We ran BEEF-vdW on LiCaPd in Pnma (compare: mixture) and found that its DFT formation energy E_form (BEEF-vdW) is -0.535 eV atom⁻¹, its standard deviation σ_BEEF of the formation energy E_f is 0.165 eV atom⁻¹, its ensemble spread of the energy of decomposition into competing phases is 29 meV/atom and its proportion of ensemble members predicting it to be more stable than the competing-phase mixture is 57 %.
When MoZn7 in Fm-3m (compare: mixture) is calculated with BEEF-vdW, the DFT formation energy E_form (BEEF-vdW) is -0.008 eV atom⁻¹, the standard deviation σ_BEEF of the formation energy E_f is 0.026 eV atom⁻¹, the ensemble spread of the energy of decomposition into competing phases is 13 meV/atom and the proportion of ensemble members predicting it to be more stable than the competing-phase mixture is 28 %.